- GaRuF6 in R-3, at 600 K: DFT (r2SCAN) third- to second-order force ratio F3/F2 in percent at classical thermal displacements 26, % of heat-carrying phonon scattering from 4ph processes 13, coherence contribution to lattice thermal conductivity in percent 10
- magnesium iron iridium oxide (MgFeIrO6) in P-31c, at a temperature of 600 K: r²SCAN+U third- to second-order force ratio F3/F2 in percent at classical thermal displacements 24, % of heat-carrying phonon scattering from 4ph processes 8, coherence contribution to lattice thermal conductivity in percent 16
- barium calcium chromium oxide (Ba2CaCr2O6) in I4/mmm, at a temperature of 300 K: r²SCAN+U third- to second-order force ratio F3/F2 in percent at classical thermal displacements 16, % of heat-carrying phonon scattering from 4ph processes 5, coherence contribution to lattice thermal conductivity in percent 5
- B2Ba2CoO6 in C2/m, at a temperature of 300 K: r²SCAN+U third- to second-order force ratio F3/F2 in percent at classical thermal displacements 14, % of heat-carrying phonon scattering from 4ph processes 18, coherence contribution to lattice thermal conductivity in percent 12
- cubic perovskite CaCsF3, at a temperature of 300 K: DFT (r2SCAN) third- to second-order force ratio F3/F2 in percent at classical thermal displacements 22, % of heat-carrying phonon scattering from 4ph processes 18, coherence contribution to lattice thermal conductivity in percent 10
- Ba4ZrN4 in P-1, at 300 K: DFT (r2SCAN) third- to second-order force ratio F3/F2 in percent at classical thermal displacements 16, % of heat-carrying phonon scattering from 4ph processes 21, coherence contribution to lattice thermal conductivity in percent 38
- silver copper fluoride (AgCuF6) in R-3, at a temperature of 600 K: DFT (r2SCAN) third- to second-order force ratio F3/F2 in percent at classical thermal displacements 29, % of heat-carrying phonon scattering from 4ph processes 16, coherence contribution to lattice thermal conductivity in percent 10
- SmOF in R-3m, at 600 K: DFT (r2SCAN) third- to second-order force ratio F3/F2 in percent at classical thermal displacements 22, % of heat-carrying phonon scattering from 4ph processes 10, coherence contribution to lattice thermal conductivity in percent 10